Computed values

Task: estimate the MACE-MPA-0 (machine-learned potential) result for HfTa4C5 (space group Immm) (+1% uniaxial strain along [001], other dimensions held).
Answer: strain energy 2.273 meV per atom and uniaxial stress σ (positive in tension) 6.334 GPa

Task: estimate the DFT (PBE) result for CoPdTmGe2 (space group P4/nmm).
Answer: volume 17.1 Å3/atom

Q: What does PET-OMat-S (machine-learned potential) give for MoLaN3 (space group P4mm)?
A: The E_f is -0.99 eV/atom.

Task: estimate the DFT (PBE) result for InCr2LiF8 (space group I422) (under biaxial strain of +1.2% in the (001) plane).
Answer: calculated VBM–CBM gap 0.39 eV

Q: What does r2SCAN+rVV10 give for Pd2GeSi (space group P21)?
A: The volume is 15.3 Å3/atom.

Q: What does DFT-LDA give for Ti3SiO4 (space group Imm2)?
A: The electronic DOS in a window of about ±0.2 eV centered on the Fermi energy is 0.367 states/eV per atom.

Task: estimate the Stillinger-Weber (force field) result for HgZnCd4Te6 (space group Pm) (+1.5% [010] uniaxial strain).
Answer: strain energy 1.231 meV per atom and uniaxial stress σ (positive in tension) 0.821 GPa

Q: What does DFT (PBEsol) give for AlScY6N8 (space group C2/m)?
A: The E_f is -1.70 eV/atom.

Task: estimate the r2SCAN meta-GGA result for V2Ti (space group Fd-3m).
Answer: length of lattice vector a 7.093 Å, mass density 5.574 g/cm^3, average nearest-neighbor distance 2.652 Å, d_min(Ti–first shell) 2.941 Å and longest Ti–neighbour distance in the first coordination sphere 3.071 Å

Q: What does DFT (PBE) give for TiGe3O8 (space group Immm) (on the lattice of TiSi3O8)?
A: The hole effective mass (harmonic mean over directions) is 1.394 m0.

Q: What does PW91 give for AuSbO2 (space group R-3m) (remark: doubtful: the gap is so narrow that the bands may be crossed or inverted)?
A: The calculated minimum vertical band gap is 1.598 eV.

Q: What does DFT (PBE) give for MoTaC2 (space group P4/mmm) (-1% [110] uniaxial strain)?
A: The length of lattice vector a is 3.115 Å, the lattice parameter c is 4.432 Å, the mass density is 11.62 g/cm^3, the average nearest-neighbor distance is 2.190 Å, the d_min(Ta–first shell) is 2.190 Å and the longest Ta–neighbour distance in the first coordination sphere is 2.216 Å.

Q: What does r2SCAN meta-GGA give for AgCuN2O4 (space group Cm)?
A: The calculated VBM–CBM gap is 1.66 eV.

Task: estimate the SevenNet-0 (machine-learned potential) result for SnNbPb2O6 (space group Pmm2).
Answer: volume 16.5 Å3/atom

Q: What does HSE06@PBE give for CdZnTe2 (space group R3m)?
A: The calculated minimum vertical band gap is 1.328 eV.

Q: What does DFT (PBEsol) give for Al3In3Ag2Co2 (space group Pm) (under biaxial strain of -3% in the (001) plane)?
A: The length of lattice vector a is 5.119 Å, the lattice parameter b is 4.049 Å, the lattice parameter c is 8.198 Å, the mass density is 7.418 g/cm^3, the average nearest-neighbor distance is 2.489 Å and the d_min(Al–first shell) is 2.355 Å.